First-principles data

## Ru(0001) + (2×2)-O_hcp at θ = 1/4, reaction Ru(EtCp)2 → C14H17Ru* + H* (by C-H scission, on the surface's metal atoms; Ru(EtCp)2 = bis(ethylcyclopentadienyl)ruthenium) at a full inhibitor layer of (dimethylamino)trimethylsilane (bound by SiMe3(NMe2) → SiC3H9* + C2H6N*; 1.1 per nm²), supercell area of 1.76 nm²
rev-vdW-DF2//r²SCAN+rVV10 results
remark: not checked against measurements; the inhibitors move aside, over an unknown barrier
apparent activation energy relative to the separated reactants: 0.44 eV
reaction barrier from the adsorbed state: 1.27 eV
transition-state energy difference between the inhibited and uninhibited surfaces (inhibited − uninhibited, each at its best site): 1.25 eV
reaction energy from the separated reactants to the adsorbed products: -0.42 eV

## non-crystalline HfO2 with 6.7 surface OH groups per square nanometer, reaction O-H* + ZrCp(NMe2)3 → O-Zr(C5H5)(NMe2)2* + HNMe2 (ZrCp(NMe2)3 = (cyclopentadienyl)tris(dimethylamido)zirconium) at a full inhibitor layer of (dimethylamino)trimethylsilane (bound by SiMe3(NMe2) + H* → SiC3H9* + C2H7N; 2.5 per nm²), supercell area of 1.19 nm²
ωB97M-V//r²SCAN+rVV10 results
remark: not checked against measurements; a surface atom is drawn up, over an unknown barrier; an unconfirmed saddle; one patch of a glass that a learned potential made
apparent activation energy relative to the separated reactants: 1.10 eV
reaction barrier from the adsorbed state: 2.02 eV